optB88-vdW//r²SCAN+rVV10 gives the reaction O-H* + MoO2Cl2 → O-MoO2Cl* + HCl at a full inhibitor layer of bis(dimethylamino)dimethylsilane (bound by SiMe2(NMe2)2 + H* → SiC4H12N* + C2H7N; 1.7 per nm²) on amorphous HfO2 surface bearing 6.7 OH groups per nm² (supercell area of 1.19 nm²) (remark: not checked against measurements; a structure isn't fully relaxed; from a constrained structure, not a true saddle; one patch of a glass that a learned potential made) a transition-state energy (relative to the separated reactants) of -0.90 eV, an activation barrier (from the adsorbed state) of 0.75 eV and a shift of the transition-state energy by the inhibitor (inhibited less uninhibited surface, each at its best site) of 0.07 eV.